Computed values

Task: estimate the PBEsol result for Ga4AlAs2Sb3 (Imm2).
Answer: formation energy from the elements -0.19 eV/atom

Task: estimate the r²SCAN result for rhombohedral KNaSrCaI₆ (R3).
Answer: formation energy from the elements -1.90 eV/atom

Q: What does LDA give for tetragonal CaNiSn (P4/nmm)?
A: The formation energy from the elements is -0.54 eV/atom.

Task: estimate the vdW-DF-C09 result for In2Ga2Sb3As (R3m).
Answer: formation energy from the elements -0.07 eV/atom

Task: estimate the PET-OMAD-S (machine-learned potential) result for Zn3Hg4STe6 (R3m).
Answer: formation energy from the elements -0.22 eV/atom

Task: estimate the r²SCAN result for ZnSnS3 (R-3).
Answer: formation energy from the elements -0.62 eV/atom

Q: What does MACE-MPA-0 (machine-learned potential) give for tetragonal SrPt₂SiGe (I4mm)?
A: The formation energy from the elements is -0.81 eV/atom.

Task: estimate the PBEsol result for IrNiCoCu (P3m1).
Answer: formation energy from the elements 0.09 eV/atom

Task: estimate the PET-OMat-S (machine-learned potential) result for cubic CsPCl₆ (F4̄3m).
Answer: formation energy from the elements -1.16 eV/atom

Task: estimate the MS-B86bl result for Na2Sb2SeS3 (C2/m) (remark: doubtful: it includes the strain energy of another functional's geometry).
Answer: formation energy from the elements -0.59 eV/atom

Q: What does MACE-MPA-0 (machine-learned potential) give for tetragonal Ni₃Fe₄ (I4/mmm)?
A: The formation energy from the elements is 0.03 eV/atom.

Task: estimate the WC result for orthorhombic Tl₂PdF₃Br (Amm2).
Answer: formation energy from the elements -1.36 eV/atom

Q: What does PBEsol give for HfCoNiSi2 (Cccm)?
A: The formation energy from the elements is -0.83 eV/atom.

Q: What does SevenNet-l3i5 (machine-learned potential) give for Cd8S3O2SeTe2 (Pmm2)?
A: The formation energy from the elements is -0.61 eV/atom.

Task: estimate the r²SCAN result for orthorhombic TaNbZr₂Ti₄As₄ (Amm2).
Answer: formation energy from the elements -0.87 eV/atom

Task: estimate the r²SCAN result for tetragonal Au₂LiSb (P4/mmm).
Answer: formation energy from the elements -0.24 eV/atom

Q: What does HSE06 give for orthorhombic SrCd₂Hg₆ (Immm)?
A: The formation energy from the elements is -0.19 eV/atom.

Q: What does SevenNet-l3i5 (machine-learned potential) give for orthorhombic PbZn₂O₃ (Immm)?
A: The formation energy from the elements is -1.17 eV/atom.

Task: estimate the HSE06 result for Pd5PbP (P4/mmm) (remark: doubtful: it includes the strain energy of another functional's geometry).
Answer: formation energy from the elements -0.61 eV/atom

Task: estimate the PET-OMAD-S (machine-learned potential) result for rock-salt mercury sulfide.
Answer: formation energy from the elements -0.08 eV/atom
Experimentally, HgS (P3121) has a formation enthalpy of -58.2 kJ/mol (298 K, red form).

Task: estimate the PBEsol+D3 result for orthorhombic K₂AgAuCl₅F (Fmm2).
Answer: formation energy from the elements -1.28 eV/atom

Task: estimate the HSE06+D3(BJ) result for C10H8Cl2AgI2N2 (P-1) (remark: doubtful: it includes the strain energy of another functional's geometry).
Answer: formation energy from the elements -0.04 eV/atom

Q: What does RPA@r²SCAN give for cubic MgAu₂Al (Fm3̄m)?
A: The formation energy from the elements is -0.46 eV/atom.

Q: What does PBEsol give for orthorhombic Ti₃MoIn₂ (Cmmm)?
A: The formation energy from the elements is -0.23 eV/atom.